## MoSSe (P63mc)
optB88-vdW results
volume: 20.0 Å³/atom

## SnGeSi6 (Amm2)
PET-MAD-S 1.6 (machine-learned potential) results
volume: 22.1 Å³/atom

## Mg4PBr5 (P-62m)
DFT (PBE) results
mean electron effective mass: 0.26 m_e

## Ga3InAlN5 (Cm)
mBJ results
hole mass (harmonic mean over directions): 0.669 m_e